Computed values

crystal; space group; theory; remark; surface energy [J/m2]
Al3Ir8Li3Sn5Ta8(1 4 2) surface; Pmm2; PBEsol; may be polar; 2.4